DFT results

[GLLB-SC] disilicon dinitride oxide (Cmc21), +1.5% [001]/[100] shear strain: calculated VBM–CBM gap = 7.87 eV
[PBEsol] Al3AsSb2 (P3m1): calculated VBM–CBM gap = 0.39 eV